Computed values

- reduced-density amorphous InGaZnO₄ (ρ = 5.53 g cm⁻³), O atom (bonded to 3 In at 2.00 to 2.10 Å), quenched sample no. 3, free of defects: LAK on r2SCAN geometries (remark: such values missed their lab check; a learned potential made the glass) electric quadrupole coupling constant C_Q of the O-17 nucleus 5.61 MHz